Formula	System	Method	⁶⁹Ga quadrupole coupling constant [MHz]	Voronoi atomic spin population ρ [electrons]
wurtzite GaN	N-on-Ga antisite defect, charge -1, spin 1/2, about Cs symmetry, nucleus: Ga with 4 N at 1.93 to 2.14 Å, 3.08 Å from the atom with the most spin, mean of 2 alike	PBEsol on HSE06 geometries	23.6	0.007